DFT results

1. bixbyite In$_{2}$O$_{3}$ (Ia$\bar{3}$), In-site Ni (NiIn), charge 0, spin 1/2, on the In site with 6 O at a mean 2.18 Å, about Ci symmetry, nucleus: In with 6 O at 2.12 to 2.24 Å, 3.79 Å from the atom with the most spin, mean of 2 alike: r²SCAN on HSE06 geometries indium-115 quadrupole coupling constant eQV_zz/h -129 MHz, Voronoi spin population of the atom 0.001 electrons
2. InGaZnO$_{4}$ (P2/m), Zn-on-Ga antisite defect (ZnGa), Ga and Zn ordered in rows, charge +1, spin 1, about Cs symmetry, nucleus: In with 6 O at 2.15 to 2.23 Å, 4.66 Å from the atom with the most spin: r²SCAN on HSE06 geometries (remark: a mean over unlike nuclei or directions) indium-115 quadrupole coupling constant eQV_zz/h 173 MHz, Voronoi spin population of the atom -0.001 electrons